Computed values

compound, symmetry, case, theory, cell volume per atom [Å^3/atom]
In2Al5As4P3, R3m, -1% biaxial strain in the (0001) plane, PET-OMAD-S (machine-learned potential), 22.9
MgSc2O, R3m, -, MACE-MPA-0 (machine-learned potential), 17.3